Computed values

formula	space group	case	functional	remark	result
Si8C7Ge	Pm	In substituting for Si (site 1 of 8), 1 in 16	rVV10	-	electronic density of states near the Fermi level (within about 0.4 eV) 0.016 states/eV per atom
α-Al	-	$\mathrm{Hg_{Al}}$ center, 1 in every 27 substituted	DFT-LDA	-	electronic density of states near the Fermi level (within about 0.4 eV) 0.388 states/eV per atom
Mo3Si	Fm-3m	-	MS2	-	electronic density of states near the Fermi level (within about 0.4 eV) 0.701 states/eV per atom
Li2Fe2PAs	P4mm	O substituting for P, 1 in 4	GGA-PBE	-	electronic density of states near the Fermi level (within about 0.4 eV) 0.501 states/eV per atom; spin polarization ratio near the Fermi energy -17.38 %; total spin moment per cell 2.8 μ_B; largest local spin magnetic moment μ$_{spin}$ 1.003 μ_B
gamma-Fe$_2$SiO$_4$	-	$\mathrm{B_{Si}}$ center, 1 in every 4 substituted	DFT-LDA	doubtful	electronic density of states near the Fermi level (within about 0.4 eV) 0.496 states/eV per atom; spin polarization ratio near the Fermi energy -45.47 %
Si$_2$C	Fd$\bar{3}$m	-	r²SCAN	doubtful	electronic density of states near the Fermi level (within about 0.4 eV) 0.275 states/eV per atom
B$_3$N$_2$P	P3m1	$\mathrm{S_{N}}$ center (site 2 of 2), 1 in every 8 substituted	r²SCAN	-	electronic density of states near the Fermi level (within about 0.4 eV) 0.093 states/eV per atom
V$_2$PbBaSe$_6$	P$\bar{6}$m2	-	r2SCAN+rVV10	-	electronic density of states near the Fermi level (within about 0.4 eV) 0.543 states/eV per atom; spin polarization ratio near the Fermi energy 73.90 %; largest local spin magnetic moment μ$_{spin}$ 1.557 μ_B
RhNb	P4/mmm	$\mathrm{Mo_{Nb}}$ center, 1 in every 16 substituted	SCAN	-	electronic density of states near the Fermi level (within about 0.4 eV) 0.762 states/eV per atom
Sn$_3$SiC$_4$	P3m1	-	SCAN	-	electronic density of states near the Fermi level (within about 0.4 eV) 0.200 states/eV per atom
NbVO$_4$	Cmmm	-	GGA-PBEsol	-	electronic density of states near the Fermi level (within about 0.4 eV) 0.530 states/eV per atom; spin polarization ratio near the Fermi energy 78.49 %; largest local spin magnetic moment μ$_{spin}$ 1.488 μ_B
Sn$_2$GeSi	Pmm2	$\mathrm{As_{Sn}}$ center (next to 2 Ge and 2 Sn), 6.25% As doping, +0.5% biaxial strain in the (001) plane ({001} in the parent tetragonal cell)	optB88-vdW	doubtful	electronic density of states near the Fermi level (within about 0.4 eV) 0.158 states/eV per atom
Al$_6$TaTi	Cmmm	neutral $\mathrm{Ti_{Ta}}$ center, 32-atom supercell	rSCAN	-	electronic density of states near the Fermi level (within about 0.4 eV) 0.330 states/eV per atom
Co	Fm-3m	C substituting for Co, 1 in 27	GGA-PBE	-	electronic density of states near the Fermi level (within about 0.4 eV) 1.122 states/eV per atom; spin polarization ratio near the Fermi energy -62.68 %; total spin moment per cell 40.14 μ_B; largest local spin magnetic moment μ$_{spin}$ 1.712 μ_B
CoFe$_3$	P4/mmm	$\mathrm{Pd_{Co}}$ center, 12.5% Pd substitution	GGA-PBE	-	electronic density of states near the Fermi level (within about 0.4 eV) 0.619 states/eV per atom; spin polarization ratio near the Fermi energy -24.99 %; total spin moment per cell 75.07 μ_B; largest local spin magnetic moment μ$_{spin}$ 2.723 μ_B
Si$_4$Ge$_3$C	P$\bar{4}$3m	-	PW91+SOC	-	electronic density of states near the Fermi level (within about 0.4 eV) 0.095 states/eV per atom
Re	P6$_3$/mmc	-	SCAN	-	electronic density of states near the Fermi level (within about 0.4 eV) 0.664 states/eV per atom
RuCuAl2	P4/mmm	Si substituting for Al, 1 in 16	r²SCAN	-	electronic density of states near the Fermi level (within about 0.4 eV) 0.366 states/eV per atom
Hf3ZrCN3	I4mm	neutral N vacancy (next to 4 Hf and 2 Zr), 32-atom cell	GGA-PBE	-	electronic density of states near the Fermi level (within about 0.4 eV) 0.296 states/eV per atom
Cd$_3$Pd	Pm$\bar{3}$m	-	WC	-	electronic density of states near the Fermi level (within about 0.4 eV) 0.321 states/eV per atom
Mo$_2$WTa$_3$	Amm2	neutral $\mathrm{Ta_{Mo}}$ center (14-fold site), 36-atom supercell	r²SCAN	-	electronic density of states near the Fermi level (within about 0.4 eV) 0.704 states/eV per atom
Sn$_4$Ge$_7$Si	P3m1	-	DFT-LDA	-	electronic density of states near the Fermi level (within about 0.4 eV) 0.147 states/eV per atom
W2AuAl5	P4/mmm	Li substituting for Au, 1 in 4	GGA-PBE	-	electronic density of states near the Fermi level (within about 0.4 eV) 0.251 states/eV per atom
Ni$_3$S$_4$	I4$_1$/amd	$\mathrm{Mg_{Ni}}$ center (4-fold site), 1 in every 12 substituted	optB88-vdW	-	electronic density of states near the Fermi level (within about 0.4 eV) 0.630 states/eV per atom
ReMo$_2$WS$_8$	Pmm2	neutral $\mathrm{V_{S}}$ center (next to 1 Mo and 2 W), 24-atom supercell	r2SCAN+D3(BJ)	-	electronic density of states near the Fermi level (within about 0.4 eV) 0.324 states/eV per atom
CSi$_7$	Amm2	neutral $\mathrm{Si_{C}}$ center, 32-atom supercell	DFT-LDA	-	electronic density of states near the Fermi level (within about 0.4 eV) 0.106 states/eV per atom
WTaTe$_4$	P$\bar{6}$m2	$\mathrm{Sb_{Te}}$ center (next to 3 Ta), 6.25% Sb substitution	revPBE	doubtful: the average over energy may be far from the value at the Fermi level itself, and can even change the other way	electronic density of states near the Fermi level (within about 0.4 eV) 0.468 states/eV per atom
1T-TaSe$_2$	P$\bar{3}$m1	$\mathrm{P_{Se}}$ center, doped with 5.56% phosphorus and biaxially strained by -2.25% in the (0001) plane	rev-vdW-DF2	doubtful: the cells may differ in a second way, such as a distortion that only some of them made, so their differences needn't come from the stated change	electronic density of states near the Fermi level (within about 0.4 eV) 0.380 states/eV per atom
ZnSiSb$_2$	R3m	-	AM05	-	electronic density of states near the Fermi level (within about 0.4 eV) 0.223 states/eV per atom
PdPtGeSi	Pmn21	-	GGA-PBE	-	electronic density of states near the Fermi level (within about 0.4 eV) 0.271 states/eV per atom
TiHfSi$_3$Ge	Cm	-	r²SCAN	-	electronic density of states near the Fermi level (within about 0.4 eV) 0.272 states/eV per atom
MnB$_2$	P6/mmm	$\mathrm{Co_{Mn}}$ center, 1 in every 8 substituted	GGA-PBE	not the ground state	electronic density of states near the Fermi level (within about 0.4 eV) 0.427 states/eV per atom; spin polarization ratio near the Fermi energy -9.21 %; total spin moment per cell 11.81 μ_B; largest local spin magnetic moment μ$_{spin}$ 1.915 μ_B